Within r2SCAN meta-GGA, an O atom (bonded to 3 In at 2.05 to 2.17 Å) in non-crystalline InGaZnO₄ formed by cooling at 3 kelvin per picosecond (defect-free, quenched sample 1) (remark: such values missed their lab check; a learned potential made the glass) is found to have a quadrupole coupling C_Q of ¹⁷O of 4.78 MHz and a field-gradient asymmetry η of 0.46. Within rev-vdW-DF2, the reaction RuO4* → RuO3* + O* on Al-terminated RuAl(100) precovered with 6.5 CH3 per nm² (1.07 nm² cell) (remark: the barrier may be too high, as the path starts above the reactants' lowest state; the saddle has no imaginary mode on a rigid slab; the layer rearranges into a higher form than its reference, and a lower one may exist) is found to have a Ru-O distance in the transition state (breaking bond) of 2.89 Å, a net Bader charge on the adsorbate in the transition state of -5.29 e and a zero-point correction to the forward barrier of -0.03 eV. The reaction O-H* + RuCpEt(CO)2 → O-RuEt(CO)2* + CpH (RuCpEt(CO)2 = dicarbonyl(cyclopentadienyl)(ethyl)ruthenium) at a full inhibitor layer of acetic acid (bound by AcOH + OH* → C2H3O2* + H2O; 0.7 per nm²) on methyl-terminated amorphous SiO₂ with residual OH (2.8 Si-CH₃ and 1.4 OH per nm²), a model of SiOCH (1.45 nm² cell) was studied in r²SCAN+rVV10 (remark: one patch of a glass that a learned potential made; the slab may have a lower form), where its reacting H-C distance at the transition state equals 1.30 Å, its reacting Ru-O distance at the transition state equals 2.10 Å, its reacting O-H distance at the transition state equals 1.34 Å, its reacting Ru-C distance at the transition state (shortest of 5) equals 2.50 Å and its reacting Ru-C distance at the transition state (longest of 5) equals 3.27 Å. Slip by 1/6[11-2] on (111) in BAs in F-43m (in the glide set, beside an intrinsic fault, as in twinning) was studied in r2SCAN meta-GGA, where its slip vector length equals 1.953 Å.